Calculated properties

HSE run on Mg3BN3 in P63/m, (0001) surface, 6.7 Å film finished: E_vac − E_VBM = 5.53 eV
r²SCAN run on WPt2Cu in P4/mmm, No. 123, neutral W on the Cu site (WCu), 32-atom cell, from the pure elements finished: energy of formation = 1.39 eV
r²SCAN run on CuIn, (10-10) film, about 11 Å thick, with Al for the outermost In finished: electronic density of states near the Fermi level (within about 0.2 eV) = 0.438 states/eV per atom
DFT-LDA run on V4ZnC2S in P-6m2, No. 187 finished: electronic density of states near the Fermi level (within about 0.4 eV) = 0.627 states/eV per atom
HSE run on LaYAl2 (110) in P4/mmm, No. 123, 5.2 Å film finished: work function = 2.91 eV
TM run on SrMg2Cu2Sn2 (10-11) in R-3m, No. 166, 11.5 Å film finished: electronic density of states near the Fermi level (within about 0.2 eV) = 0.348 states/eV per atom
HSE run on YPdAs in Pnma, (100) surface, 10.4 Å film finished: theoretical band-gap energy = 0.15 eV
HSE run on La2Zn4SnGe3 in C222, Si substituting for Ge (4-fold site), 1 in 9 (remark: doubtful: it includes the strain energy of another functional's geometry) finished: substitution energy = 0.31 eV
DFT-LDA run on α-rubidium azide in I4/mcm, No. 140, Ba on the Rb site (BaRb), 1 in 8 (remark: doubtful) finished: cell spin magnetic moment = 0.006 μ_B, maximum spin magnetic moment on a single atom = 0.001 μ_B
r²SCAN run on Cd3Hg2S2Te3 in R3m, (11-20) surface, 4.4 Å film finished: surface energy per unit area = 0.17 J/m²
GGA-PBEsol run on Sr2PdAg (110) in P4/mmm, No. 123, 5.3 Å film (remark: doubtful) finished: electronic density of states near the Fermi level (within about 0.2 eV) = 0.460 states/eV per atom
r2SCAN+rVV10 run on ZrIBr2 in Amm2, No. 38, Te on the Br site (TeBr) (site 1 of 3), 1 in 16 finished: substitution energy = 1.19 eV
HSE run on Mg2Cd3Te5 (100) in Imm2, No. 44, 6.9 Å film finished: mean nearest-neighbour distance = 2.768 angstrom, film thickness (nucleus to nucleus) = 4.990 angstrom, minimum distance between any two atoms = 2.731 angstrom
r²SCAN run on aragonite (calcium carbonate), (001) surface plane, 15.9 Å film finished: E_vac − E_VBM = 5.29 eV
GGA-PBEsol run on MoSi3C4 in P1, No. 1, neutral missing C atom (VC) (site 2 of 4), 32-atom cell, from the pure elements finished: energy of formation = 1.29 eV
DFT-LDA run on MgTiIrGa in F-43m, No. 216 finished: CBM effective mass = 0.89 m0
WC run on Li2In2STe3 in C2, No. 5, Bi on the Te site (BiTe) (site 1 of 2), 1 in 12 (remark: doubtful: it includes the strain energy of another functional's geometry) finished: substitution energy = 1.61 eV
PET-OMat-S (machine-learned potential) run on GeSi3 in P-4m2, No. 115, Co on the Si site (CoSi) (site 3 of 4), 1 in 24 finished: substitution energy = 1.80 eV
GGA-PBEsol run on Ba3Rh2BiO9 in P-3m1, No. 164, neutral missing O atom (VO) (next to 1 Rh), 30-atom cell finished: cell spin magnetic moment = 4 μ_B, maximum spin magnetic moment on a single atom = 0.680 μ_B
r2SCAN+SOC run on CsBr3 in Pnma, (010) surface, 13.1 Å film finished: E_vac − E_VBM = 6.23 eV
HSE run on LaPbSbO6 (11-20) in P312, No. 149, 5.5 Å film finished: theoretical band-gap energy = 3.13 eV
r²SCAN run on HfTiV2Se8, neutral Hf on the vanadium site (Hf_V) in a sheet, 36-atom cell (remark: doubtful) finished: spin polarization near the Fermi level = 63.01 %, cell spin magnetic moment = 6.414 μ_B, maximum spin magnetic moment on a single atom = 1.441 μ_B
DFT-LDA run on manganese disilicide, thin film exposing the (001) face, about 15 Å thick, with Sn for the outermost Si finished: total magnetic moment per atom = 0.09 μB/atom
mBEEF run on Bi3SeS3 in P2_1/m, No. 11 (remark: doubtful) finished: electronic density of states near the Fermi level (within about 0.4 eV) = 0.229 states/eV per atom
sX-LDA run on LaAuAsH (11-20) in P3m1, No. 156, 13.0 Å film finished: theoretical minimum direct band gap = 0.820 eV
HSEsol run on alpha-Sr2VO4, La on the Sr site (La_Sr), 1 in 10 finished: cell spin magnetic moment = 6 μ_B, maximum spin magnetic moment on a single atom = 1.405 μ_B
GGA-PBEsol run on Ta2CN (110) in Cmc2_1, No. 36, 4.1 Å film finished: surface energy per unit area = 2.95 J/m²
r²SCAN run on BaPd2P in I4_1/amd, No. 141, neutral interstitial C atom (C_i), 32-atom cell, from the pure elements finished: energy of formation = 2.16 eV
HSE run on Pd4In3Al in R3, No. 146 finished: electronic density of states near the Fermi level (within about 0.4 eV) = 0.242 states/eV per atom
LAK run on SrAuP in Pmmm, No. 47 finished: electronic density of states near the Fermi level (within about 0.4 eV) = 0.200 states/eV per atom
HSEsol run on TaPt2S3Se3 in P3m1, No. 156, neutral missing Pt atom (VPt) (site 2 of 2), 36-atom cell finished: electronic density of states near the Fermi level (within about 0.4 eV) = 0.188 states/eV per atom
HISS run on ScNiNO in Pmmm, No. 47, neutral missing Sc atom (VSc), 32-atom cell (remark: doubtful: the run may have ended in a false, metastable or unconverged electronic or spin state) finished: theoretical maximum gap around the Fermi energy = 2.493 eV, theoretical energy gap between occupied and unoccupied states = 0.000 eV, cell spin magnetic moment = 0.500 μ_B